Simulation summary

Within DFT-r2SCAN, Li2Mg3Ge2Se8 in P21 is found to have a ρ of 3.74 g cm⁻³, a decomposition energy ΔE_d (compound minus competing phases) of 34 meV per atom and a cohesive energy of 3.41 eV atom⁻¹.

Within DFT-r2SCAN, Li2Si4O9 in P-1 is found to have a ρ of 2.43 g cm⁻³, a decomposition energy ΔE_d (compound minus competing phases) of 25 meV per atom and a cohesive energy of 6.04 eV atom⁻¹.